DFT results

1. Sc2MnFeCGe2 [Cm], (010) surface, 7.3 Å film: r2SCAN magnetic moment 0.64 μB per atom
2. Ag3RbSe2 [P-3m1], neutral silver interstitial (Ag_i), 36-atom simulation cell: r2SCAN+rVV10 calculated widest gap near the Fermi level 1.379 eV, calculated gap between filled and empty levels 0.000 eV
3. Co3Cu3S8 [R-3m], neutral S vacancy (next to 2 Co and 2 Cu), 28-atom cell: LDA density of states within about 0.4 eV of the Fermi level 0.597 states/eV per atom
4. BiSbS3 [C2/m]: GW (G₀W₀@r2SCAN) calculated smallest direct gap 1.699 eV
5. CdAg2SiSe2Te2 [C2]: PBEsol calculated widest gap near the Fermi level 0.330 eV, calculated gap between filled and empty levels 0.330 eV
6. Ti2WHfO8, (100)-oriented film, ~10 Å slab cut parallel to the {100} planes of the tetragonal parent structure: HSE06 magnetic moment 0.17 μB per atom
7. ZrW2 [P63/mmc]: r2SCAN elastic constant C33 343.9 GPa, elastic constant C44 72.62 GPa, Poisson's ratio (Hill average) 0.325, longitudinal speed of sound in a polycrystal 4.969 km/s, transverse speed of sound in a polycrystal 2.532 km/s, elastic Debye temperature 319.2 K
8. GaTaHfC [P-3m1], indium substitutional on gallium (InGa), 1/8 substitution: optPBE-vdW (remark: doubtful: it includes the strain energy of another functional's geometry) substitution energy 0.59 eV
9. Sc3S2 [R-3c], (0001) surface, 8.8 Å film: SevenNet-0 (machine-learned potential) surface energy 0.76 J/m²
10. NiPd3Se8 [C2/m], sulfur substitutional on selenium (SSe) (site 2 of 3), 1/24 substitution: PET-OMAD-S (machine-learned potential) (remark: doubtful: it includes the strain energy of another functional's geometry) substitution energy 0.09 eV
11. InTlIr4U4 [P4/m]: PET-OMat-S (machine-learned potential) formation energy -0.42 eV per atom
12. PdKRb2F6 [I4/m], neutral missing rubidium atom (VRb), 30-atom simulation cell: r2SCAN mean outward shift of the defect site's first shell of neighbours 0.089 Å, largest shift of a host atom 0.282 Å
13. CdHg6SeS6 [Imm2]: Stillinger-Weber (force field) shear modulus (Hill average) 25.26 GPa, Young's modulus (Hill average) 67.14 GPa, highest zone-centre vibration of the computed cell 351.5 cm⁻¹, Poisson's ratio (Hill average) 0.329, longitudinal speed of sound in a polycrystal 3.662 km/s, transverse speed of sound in a polycrystal 1.849 km/s
14. VUC2 [Pnma]: PBEsol calculated band gap 0.00 eV
15. RuTiBa2O6 [P4/mmm]: TM density of states within about 0.4 eV of the Fermi level 0.368 states/eV per atom
16. Co2RhIr [I-4m2]: PBEsol lattice constant a 3.610 Å, lattice constant c 7.383 Å